the Mg-Pd-Pb compound Mg2Pd3Pb [#12] was studied in DFT (r2SCAN), where its volume equals 17 Å^3/atom.
Ru3Ge (ruthenium germanide) [#194] was studied in rev-vdW-DF2, where its volume equals 14 Å^3/atom.
the Ti-Pd-In compound Ti2Pd2In [#127] was studied in PET-MAD-S 1.6 (machine-learned potential), where its volume equals 17 Å^3/atom.
the La-Y-Ag-Al compound LaY2Ag6Al6 [#69] was studied in hybrid DFT (HSE06), where its volume equals 21 Å^3/atom.
Within MACE-MPA-0 (machine-learned potential), Mg2HgHf3Ti3Ag3 [#35] is found to have a volume of 20 Å^3/atom.
Within OFR2, V6MoGe (vanadium molybdenum germanide) [#200] is found to have a volume of 13 Å^3/atom.
Within DFT-PBEsol, the Cu-Pt-Zn compound Cu3PtZn [#15] is found to have a volume of 13 Å^3/atom.
the Sc-Zr-Ga compound Sc2ZrGa2 [#127] was studied in DFT (r2SCAN), where its volume equals 20 Å^3/atom.
Within SevenNet-l3i5 (machine-learned potential), RbMo3Se3 (rubidium molybdenum selenide) [#176] is found to have a volume of 26 Å^3/atom.
Within DFT-PBEsol, the Ru-Co-Ni-Cu compound RuCo4NiCu2 [#71] is found to have a volume of 11 Å^3/atom.
Within DFT (r2SCAN), the Ag-Cu compound Ag7Cu3 [#123] is found to have a volume of 16 Å^3/atom.
Hf2V3Fe [P63/mmc] was studied in DFT (r2SCAN), where its volume equals 15 Å^3/atom.
Within DFT-PBEsol, the Ta-Ti-Cu compound Ta2Ti2Cu3 [#156] is found to have a volume of 14 Å^3/atom.
Ba6Zn6Ge3Sn2Si [#189] was studied in PET-MAD-S 1.6 (machine-learned potential), where its volume equals 29 Å^3/atom.
Within DFT-PBEsol, SrHN [Pnma] is found to have a volume of 14 Å^3/atom.
Within DFT-PBEsol, BeGeSb2 [I-42d] is found to have a volume of 25 Å^3/atom.